Ba$_{2}$SrHf$_{3}$O$_{9}$ (Cmmm) by PBEsol → cell volume per atom 14 Å³ per atom
27R-SiC, +3.6% axial strain in the [1$\bar{1}$00] direction by PBEsol → elastic strain energy 18.55 meV per atom, tension-positive uniaxial stress 16.05 GPa
ordered Hg$_{0.25}$Zn$_{0.75}$S$_{0.875}$Se$_{0.125}$ (P3m1), under biaxial strain of -1% in the (11$\bar{2}$0) plane by HSE06@PBE → calculated E$_{g}$ 1.7 eV
SrHg$_{2}$CO (P3m1) by SevenNet-l3i5 (machine-learned potential) (remark: without LO-TO splitting) → highest-frequency Γ mode without LO–TO splitting 461 cm^-1